Simulation summary

crystal, space group, case, theory, result
Sn2S3Te, P3m1, -3% uniaxial strain along [1-100], rev-vdW-DF2, a 3.699 Å; length of lattice vector c 12.37 Å; crystallographic density D_x 5.113 g/cm3; average nearest-neighbor distance 2.646 Å; distance from tellurium to the closest atom in its first coordination shell 2.951 Å; longest center-to-vertex distance in the Te coordination polyhedron 2.957 Å
BeCd4Te5, I-4, -, DFT-LDA, electron band mass 0.08 mₑ